Computed values

[r2SCAN+rVV10] a free-standing (111) film of 5 cation layers cut from cubic P-43m HfO2, bare, held to its symmetry (remark: not checked against measurements; keeps its phase only while its symmetry is held): surface energy per unit area (mean of both faces) = 1.5 J/m2, ΔE_tot w.r.t. the bulk P21/c phase = 563.3 meV per cation, ΔE above the lowest-energy configuration found for the same film = 9 meV per cation, magnitude of the vacuum-level offset between the two faces = 0.05 eV
[one-shot HSE06 on r2SCAN+rVV10 orbitals and geometries] isolated slab with 2 metal-atom layers built from bulk Fm-3m ZrO2 in the (100) orientation, pristine surface, fixed symmetry (remark: not checked against measurements; keeps its phase only while its symmetry is held): surface energy per unit area (mean of both faces) = 2.8 J/m2, ΔE_tot w.r.t. the bulk P21/c phase = 2414.1 meV per cation
[LDA on r2SCAN+rVV10 geometries] unsupported 5-cation-layer Hf0.5Zr0.5O2 (101) slab cleaved from the tetragonal P42/nmc phase, cations ordered in alternating Hf and Zr planes, 1 HF added to each face of the 45 Å² surface cell, Miller indices for a 3.6 × 3.6 × 5.2 Å cell (remark: not checked against measurements): surface energy per unit area (mean of both faces, relative to the crystal and free HF at 0 K) = 0.5 J/m2, ΔE vs. bulk m-phase (P21/c) and free HF at 0 K = 237.1 meV per cation, parent-crystal ΔE vs. bulk monoclinic (P21/c) = 84.7 meV per cation, energy of adsorption on the initially bare film, per HF (negative when energetically favoured) = -2.539 eV